LaCuO2 in No. 194 by r2SCAN+D3(BJ)-ATM → conduction-band effective mass 0.84 m_e
Li7O2Cl3 in No. 139 by PET-OMat-S (machine-learned potential) → minimum optical phonon frequency ω_min at the Γ point (imaginary modes negative) 85.37 1/cm
AlNbPt2 in P4/mmm by HSE06 → K_0 232 GPa
Ga5N4P in No. 44 by GFN1-xTB (tight binding) → minimum optical phonon frequency ω_min at the Γ point (imaginary modes negative) 74.30 1/cm
YScAl4 in F-43m by WC → density of states within about 0.2 eV of the Fermi energy 0.640 states/eV per atom
In2PbGeTe2 in Cm, +2% biaxial strain in the (001) plane by vdW-DF3-opt2 → V/N 36 Å³ per atom
KRbCdFCl3 in No. 44 by SevenNet-l3i5 (machine-learned potential) → heat of formation -1.9 eV atom⁻¹
Cs2MoOCl5 in No. 107 by HSE06 → cell length a 7.396 angstrom, c-axis length 10.46 angstrom, density 3.220 g/cc, average nearest-neighbor distance 2.540 angstrom
BaZrCu in No. 129 by PBEsol → minimum optical phonon frequency ω_min at the Γ point (imaginary modes negative) 61.09 1/cm, phonon-limited basal-plane resistivity at 300 K 79.89 μΩ·cm, 300 K lattice-scattering resistivity along c 182.6 μΩ·cm, electron-phonon coupling constant λ 1.032, average distance an electron travels between collisions at 300 K 1.646 nm
ordered BaS0.5Te0.5 in No. 123 by r²SCAN (remark: without LO-TO splitting) → highest phonon wavenumber at q = 0 (without LO–TO splitting) 134 1/cm
rock-salt MgSe in Fm-3m by PBEsol → transverse wave speed c_T in a polycrystalline solid 3.240 km s⁻¹, θ_D from elastic constants 391.9 K
Ba2ScSbO6 in No. 225 by TPSS → heat of formation -2.8 eV atom⁻¹